Simulation summary

Formula & Symmetry & Case & Functional & Remark & Result \\
\hline
Cs2PdTe2 & Pbam & - & vdW-DF3-opt1 & - & hole effective mass (harmonic mean over directions) 1.796 m₀ \\
V2MnPd8 & - & (100)-oriented film, ~13 Å thick, indexed on the ordered crystal's axes & HSE12s & - & computed band-gap energy 0.0 eV \\
In5Sn2Bi4 & P2/m & Bi_In^{×} (site 2 of 3), supercell size: 33 atoms, reference: pure elements & DFT-r2SCAN & doubtful: it includes the strain energy of another functional's geometry & defect formation enthalpy ΔHf 0.3 eV \\
MoPt6Ni5 & Immm & - & DFT-PBEsol & - & unit-cell edge length a 3.799 Å; unit-cell parameter b 7.276 Å; cell parameter along the c axis 11.42 Å; crystallographic density Dx 16.41 g/cm³; mean nearest-neighbour distance 2.610 Å; closest atom–atom distance 2.601 Å \\
GaAl5As3Sb3 & P3m1 & S substituting for As (next to 1 Al and 3 Ga), 1 in 12 & DFT-PBEsol & doubtful & net spin magnetic moment per cell 0.333 Bohr magnetons; max. atomic spin moment ms 0.037 Bohr magnetons \\
BaLaAuTe3 & Cmcm & Mg_Au, substitution level 1/6 & DFT-r2SCAN & - & ΔE_sub -0.5 eV \\
rock-salt PbSe & Fm-3m & Zr_Pb, substitution level 1/16 & rev-vdW-DF2 & doubtful: it includes the strain energy of another functional's geometry & ΔE_sub -0.7 eV \\
ScVO4 & Cmcm & - & GAM & - & E_f -2.5 eV atom⁻¹ \\